Calculated properties

rhombohedral AlBAs₂ in R3m, +2% biaxial strain in the (0001) plane, other dimensions held by PBEsol => calculated band gap E_g 0.37 eV
trigonal Sn₄TiS₄Se₆ in P3m1, at 2 GPa by HSE06+D3(BJ) => calculated band gap E_g 0.68 eV
rhombohedral CuGaTe₂ (copper gallium telluride) in R-3m by r²SCAN => calculated band gap E_g 0.00 eV; vs experiment: CuGaTe2 (chalcopyrite, I-42d): band gap = 1.23 eV
monoclinic YLuTa₂O₈ in C2 by r²SCAN => calculated band gap E_g 4.64 eV
LuNiSiN in P4/nmm by HSE06 => calculated band gap E_g 0.00 eV
LuCuGe in P63mc by HSE06 => calculated band gap E_g 0.00 eV
triclinic Cd₂Zn₄SeS₅ in P1, +3% uniaxial strain along [001], other dimensions held by DD-RSH-CAM => calculated band gap E_g 3.06 eV
tetragonal LiAu₂SbS₄ in I-4, on the lattice of LiAg2SbS4 by HSE12s => calculated band gap E_g 1.02 eV